Simulation summary

crystal & symmetry & theory & result \\
\hline
Y₄ZnN₂S & P-6m2, #187 & DFT (r2SCAN) & unscreened plasma energy of free electrons 2.52 eV; least unscreened plasma energy over polarisations 0.78 eV; lowest plasmon 13.67 eV; sunlight absorbed by an opaque piece 57 %; daylight through a 10 nm film 54 %; width of hyperbolic range 0.09 eV \\
CaNiCuP₂ & I-4m2, #119 & DFT (r2SCAN) & colour CIELAB (L*) 69; colour CIELAB (a*) 3; colour CIELAB (b*) -3; colour CIELAB (C*) 5 \\
Mn2NbGa & P4/mmm & DFT (r2SCAN) & states at the Fermi level 0.58 per eV per atom \\
ScPd2ZnAl2 & P-3m1 & DFT (r2SCAN) & volume 16 Å³ per atom \\
GdPdH₄ & Cmcm, #63 & DFT (r2SCAN) & volume 10 Å³ per atom \\
BaIr₂Si₂ & Fddd, #70 & DFT (r2SCAN) & unscreened plasma energy of free electrons 2.80 eV; least unscreened plasma energy over polarisations 2.73 eV; lowest plasmon 12.83 eV; sunlight absorbed by an opaque piece 54 %; daylight through a 10 nm film 39 %; width of hyperbolic range 0.00 eV \\
YPo & Fm-3m, #225 & r²SCAN+rVV10 & bulk modulus 60 GPa \\
ZrTeS4 & Pmn21 & r²SCAN+rVV10 & volume 24 Å³ per atom \\
Li3Ag2Ge3 & Pn-3m & DFT (r2SCAN) & bulk modulus 65 GPa \\
KNbS₄ & C2/c, #15 & r²SCAN + SOC & r2SCAN gap with the coupling 0.97 eV \\
MoPd₇ & I4/mmm, #139 & DFT (r2SCAN) & energy of formation -0.1 eV per atom \\
SrRuSn₂ & P2₁/m, #11 & DFT (r2SCAN) & states at the Fermi level 0.49 per eV per atom \\
C18H24N10O12Zn & P-1 & hybrid DFT (HSE06) & calculated least direct gap 3.97 eV; calculated band gap with spin-orbit coupling 3.91 eV \\
YScSeS & R3m & DFT (r2SCAN) & resistivity times mean free path along worst axis 149 ×10⁻¹⁶ Ω m² \\
1T-hafnium disulfide & P-3m1, #164 & r²SCAN+rVV10 & mean electron mass 0.65 electron masses \\
RbBe₂F₅ & C2, #5 & DFT (r2SCAN) & elastic constant (C11) 57.5 GPa; elastic constant (C12) 14.3 GPa; elastic constant (C13) 15.9 GPa; elastic constant (C22) 40.4 GPa; elastic constant (C23) 9.0 GPa; elastic constant (C33) 27.6 GPa \\
Sr₄CaYCu₄Co₂O₁₄ & C2/m, #12 & r²SCAN+U & states at the Fermi level 0.23 per eV per atom \\
TlErS2 & R-3m & r²SCAN+rVV10 & nearest neighbours (Er–S) 2.71 Å; nearest neighbours (Tl–S) 3.20 Å \\
Zr₂CoPt & Pmc2₁, #26 & DFT (r2SCAN) & elastic constant (C44) 33.3 GPa; elastic constant (C55) 68.2 GPa; elastic constant (C66) 60.9 GPa \\
PrCr₂Al₂₀ & Fd-3m, #227 & DFT (r2SCAN) & unscreened plasma energy of free electrons 3.09 eV; lowest plasmon 16.32 eV; plasmonic quality −ε1/ε2 at 633 nm 0.57; sunlight absorbed by an opaque piece 26 %; daylight through a 10 nm film 14 %; mean interband ε2 from 800 to 2500 nm 95 \\
LiCo₂P₃O₁₀ & P2₁/m, #11 & r²SCAN+U & bulk over shear modulus 2.10; longitudinal sound speed 7.20 km/s; transverse sound speed 3.88 km/s; mean sound speed 4.34 km/s; Debye temperature 583 K; minimum lattice thermal conductivity 1.7 W/(m K) \\
Na₅PbO₅ & C2/m, #12 & hybrid DFT (HSE06) & calculated gap of one spin 2.65 eV \\
CaRh4Zn8 & I4/mmm & DFT (r2SCAN) & permittivity at 633 nm (ε1) -3.4; permittivity at 633 nm (ε2) 10 \\
beta-quartz-type beryllium fluoride & - & DFT (r2SCAN) & electron mass (in the ab plane) 0.68 m_e; electron mass (along c) 0.67 m_e \\
BaYBi & I4/mmm & r²SCAN+rVV10 & elastic constant (C11) 60.3 GPa; elastic constant (C12) 27.0 GPa; elastic constant (C13) 20.8 GPa; elastic constant (C33) 75.0 GPa; elastic constant (C44) 12.4 GPa; elastic constant (C66) 32.6 GPa \\
KHgCrF6 & P-31c & r²SCAN+U & Curie Weiss temperature -7.9 K \\
Sr₂Ir₃O₉ & I23, #197 & hybrid DFT (HSE06) & calculated gap of one spin 1.65 eV \\
C24H22CuN4O4 & P-1 & r²SCAN+rVV10 & calculated least direct gap 1.48 eV \\
AmOBr₃ & C2/m, #12 & hybrid DFT (HSE06) & calculated gap of one spin 4.55 eV \\
Fr₂SnSeS₂ & C2/m, #12 & r²SCAN+rVV10 & volume 38 Å³ per atom \\
Ba₂CuAu₃Sb₄ & P-4m2, #115 & r²SCAN+rVV10 & mean Bader basin volume (Ba) 26.7 Å³; mean Bader basin volume (Cu) 17.3 Å³; mean Bader basin volume (Au) 26.1 Å³; mean Bader basin volume (Sb) 27.1 Å³ \\
Sc2MgPt2 & Immm & DFT (r2SCAN) & states at Fermi level with spin-orbit coupling 0.80 per eV per atom; cohesive energy with spin-orbit coupling 5.06 eV/atom \\